Calculated properties

Task: estimate the HSE06 hybrid DFT result for InV2O5 (space group Cmcm, No. 63).
Answer: density 5.13 g/cm³ and energy above competing phases 64 meV/atom

Q: What does the study of doping limits (r2SCAN, against HSE06's band edges) give for K2ZnS2 (space group Ibam, No. 72)?
A: The n-type doping limit below the conduction-band bottom is 0.68 eV, the p-type doping limit above the valence-band top is 0.11 eV and the higher doping limit is 0.68 eV.